DFT-LDA gives ReAlPb (space group I4mm) a calculated E$_g$ of 0.00 eV.

DFT (PBEsol) predicts that Sn3Ge11 (space group R3m) has an elastic constant C$_{33}$ of 122.0 GPa, an elastic constant C$_{44}$ of 33.34 GPa, a Hill-averaged Poisson ratio of 0.247, an empirical-model Hv of 5.441 GPa, a longitudinal acoustic velocity (polycrystalline average) of 4.452 km/s and a v$_t$ (polycrystal) of 2.581 km/s.

mBEEF gives hexagonal MgZn$_5$ (space group P$\bar{6}$m2, no. 187) a density of electronic states g(E) within roughly 0.2 eV on either side of the Fermi level of 0.249 states/eV per atom.

DFT (PBEsol) gives orthorhombic ordered Mg$_{0.5}$Hg$_{0.5}$Te$_{0.5}$Se$_{0.5}$ (space group Pmm2, no. 25) a highest Γ-point phonon frequency of the simulation cell of 271.9 cm-1 and a ΔE$_{mix}$ vs. P$\bar{4}$m2 MgHgTe$_2$ and P$\bar{4}$m2 MgHgSe$_2$ of 12.20 meV atom⁻¹.

DFT (r2SCAN) predicts that orthorhombic ordered MgZn$_{0.5}$Cd$_{0.5}$PtO$_4$ (space group Imm2, no. 44) (+1% axial strain along [010] at fixed cross-section) has an E(ε) − E(0) of 1.153 meV atom⁻¹ and an axial stress under uniaxial loading (tensile positive) of 3.166 GPa.

r2SCAN+SOC predicts that tetragonal TaNi$_3$ has a density of electronic states g(E) within roughly 0.2 eV on either side of the Fermi level of 0.369 states/eV per atom and a mean carrier speed at the Fermi energy of 4.450 10⁵ m/s.

hybrid DFT (HSE06) predicts that monoclinic BeZn$_5$SSe$_5$ (space group Pm, no. 6) (pressure: 0.5 GPa) has a calculated E$_g$ of 2.79 eV.

DFT (r2SCAN) predicts that Sc2ZrTiAg8 (space group I4/mmm) has a minimum optical phonon frequency ω$_{min}$ at the Γ point (imaginary modes negative) of 24.82 cm-1.

DFT (r2SCAN) gives CsAg (space group Pm-3m) (remark: without LO-TO splitting) a highest phonon wavenumber at q = 0 (without LO–TO splitting) of 60 cm-1.

DFT-LDA predicts that tetragonal LaYPt$_2$B$_2$N$_2$ (space group P4mm, no. 99) has a mean atomic volume of 13.3 Å³/atom.

DFT (PBEsol) gives orthorhombic YScAg$_3$ (space group Cmcm, no. 63) a mean atomic volume of 20.1 Å³/atom.

DFT (r2SCAN) gives trigonal SrGa$_2$Ge$_2$ (space group P$\bar{3}$m1, no. 164) a density of electronic states g(E) within roughly 0.2 eV on either side of the Fermi level of 0.150 states/eV per atom, an isotropically averaged Drude plasma energy of 2.446 eV, an intraband plasma frequency ω$_p$ (E ∥ ab) of 2.694 eV, a Drude ħω_p (c-axis component) of 1.854 eV, an orientation-averaged ρλ product of 53.51 10⁻¹⁶ Ω m² and a ρλ figure of merit for basal-plane transport of 46.12 10⁻¹⁶ Ω m².

DFT (PBEsol) predicts that hexagonal Hf$_3$CN$_2$ (space group P$\bar{6}$2m, no. 189) has a bulk modulus K of 239 GPa.

DFT (PBEsol) gives hexagonal KLaS$_2$ (space group P6$_3$/mmc, no. 194) a minimum optical phonon frequency ω$_{min}$ at the Γ point (imaginary modes negative) of 37.01 cm-1, a ⟨ε$_∞$⟩ of 4.862, a direction-averaged n(0) of 2.205 and a linear birefringence (e-ray index minus o-ray index) of -0.296.

DFT (r2SCAN) gives hexagonal AgCuGa$_2$O$_4$ (space group P$\bar{6}$m2, no. 187) (biaxially strained by -2.4% in the (0001) plane) (remark: without LO-TO splitting) a highest phonon wavenumber at q = 0 (without LO–TO splitting) of 753 cm-1.

BEEF-vdW predicts that 3R-CuAlO$_2$ has a calculated E$_g$ of 1.84 eV.

DFT (r2SCAN) predicts that TiAgB (space group Cmcm) (-1.2% biaxial strain in the (100) plane) has a minimum optical phonon frequency ω$_{min}$ at the Γ point (imaginary modes negative) of 147.7 cm-1.

rev-vdW-DF2 predicts that Ti2V3CN4 (space group P-6m2) (on the lattice of Ti2Nb3CN4) has a density of electronic states g(E) within roughly 0.2 eV on either side of the Fermi level of 0.580 states/eV per atom, a degree of spin polarisation around E$_F$ of 28.74 % and a highest spin moment of any atom of 0.469 μB.

PBE0 predicts that tetragonal Ca$_2$Ag$_2$SeTeF$_2$ (space group P4mm, no. 99) has a calculated minimum vertical band gap of 2.482 eV, a modulus of rigidity (Hill average) of 26.65 GPa, a Hill-averaged Young's modulus of 69.43 GPa, an elastic constant C$_{11}$ of 102.6 GPa, an elastic constant C$_{12}$ of 39.25 GPa and an elastic constant C$_{13}$ of 41.77 GPa.

hybrid DFT (HSE06) gives Ba2ZnAl (space group R3m) a density of electronic states g(E) within roughly 0.2 eV on either side of the Fermi level of 0.979 states/eV per atom and a mean carrier speed at the Fermi energy of 2.268 10⁵ m/s.

GAM gives TaPtCuZn (space group F-43m) a density of electronic states g(E) within roughly 0.2 eV on either side of the Fermi level of 0.321 states/eV per atom and a mean carrier speed at the Fermi energy of 2.701 10⁵ m/s.

DFT (PBEsol) gives tetragonal LaPd$_4$Zn$_2$ (space group I4/mmm, no. 139) a minimum optical phonon frequency ω$_{min}$ at the Γ point (imaginary modes negative) of 63.93 cm-1, an ab-plane electron-phonon resistivity at 300 K of 12.06 μΩ-cm, a c-axis electron-phonon resistivity at 300 K of 18.32 μΩ-cm, a dimensionless electron–phonon coupling λ$_{el}$-ph of 0.293 and an electron mean free path at 300 K of 10.75 nm.

DFT-LDA predicts that monoclinic ordered Cd$_{0.75}$Zn$_{0.25}$S$_{0.75}$Se$_{0.25}$ (space group Pm, no. 6) has a hole effective mass m$_h$* harmonically averaged over directions of 0.277 m0.

DFT (r2SCAN) gives rhombohedral WPt$_5$ (space group R32, no. 155) an ab-plane electron-phonon resistivity at 300 K of 41.53 μΩ-cm, a c-axis electron-phonon resistivity at 300 K of 52.76 μΩ-cm, a dimensionless electron–phonon coupling λ$_{el}$-ph of 0.525 and an electron mean free path at 300 K of 3.436 nm.